Computed values

Niobium replacing antimony (NbSb) (site 1 of 2) in monoclinic Y₈Sb₃Te₄ (space group C2/m, No. 12) (1 in 6) was studied in HSE06 (remark: doubtful: it includes the strain energy of another functional's geometry), where its energy of substitution equals 5.0 eV. Within r2SCAN, Re substituting for Ge (site 2 of 2) in Ge3N4 (space group P31c) (1 in 12) (remark: doubtful: two programs disagree under PBEsol) is found to have an energy of substitution of 3.1 eV. Zn substituting for Bi in Fr2AgBiCl6 (space group Fm-3m) (1 in 4) was studied in r2SCAN+SOC (remark: doubtful: a reported test of magnetic order or of stability may not show what is said of it), where its energy of substitution equals 0.3 eV. Fe substituting for Se in beta-GaSe (space group P63/mmc) (1 in 16) was studied in r2SCAN+D3(BJ), where its energy of substitution equals 4.3 eV. Within PBEsol, Hg substituting for Au (site 2 of 3) in Au5Cu6Zn (space group Immm) (1 in 15) is found to have an energy of substitution of 0.4 eV. Within PET-OMat-S (machine-learned potential), gallium replacing silicon (GaSi) (3-fold site) in trigonal Yb₃Si₅ (space group P31m, No. 157) (1 in 15) is found to have an energy of substitution of 0.0 eV. Cs substituting for K in KAs2 (space group C2/m) (1 in 12) was studied in PET-MAD-S 1.6 (machine-learned potential), where its energy of substitution equals 0.1 eV. Within HSE06, Ni substituting for Rh in Hf2RhAl3 (space group R-3m) (1 in 4) is found to have an energy of substitution of 1.3 eV. Within r2SCAN+rVV10, Sb substituting for Mg in MgCoF5 (space group C2/c) (1 in 8) (remark: not the ground state) is found to have an energy of substitution of 3.9 eV. N substituting for O (next to 2 Ti) in Ba3Ti2PbO9 (space group P-3m1) (1 in 18) was studied in r2SCAN (remark: doubtful: it includes the strain energy of another functional's geometry), where its energy of substitution equals 5.3 eV. Within r2SCAN, sulfur replacing oxygen (SO) (4-fold site) in monoclinic mercuric tungstate (space group C2/c, No. 15) (1 in 16) is found to have an energy of substitution of 2.5 eV. Ta substituting for Hf in Hf2TiNbSi8 (space group C222) (1 in 8) was studied in BEEF-vdW (remark: doubtful: it includes the strain energy of another functional's geometry), where its energy of substitution equals 0.0 eV. Re substituting for Ti in corundum-type Ti2O3 (space group R-3c) (1 in 16) was studied in r2SCAN, where its energy of substitution equals 5.3 eV. Within MACE-MPA-0 (machine-learned potential), Sb substituting for S (site 1 of 7) in Ta2Sn2S7Se (space group P3m1) (1 in 28) (remark: doubtful: it includes the strain energy of another functional's geometry) is found to have an energy of substitution of 1.8 eV. W substituting for Ti in TiVRu (space group I4mm) (1 in 9) was studied in PBEsol, where its energy of substitution equals 0.8 eV. Within vdW-DF-cx, germanium replacing silicon (GeSi) (4-fold site) in cubic Co₃Si₇ (space group Im-3m, No. 229) (1 in 28) (remark: doubtful: it includes the strain energy of another functional's geometry) is found to have an energy of substitution of 0.3 eV.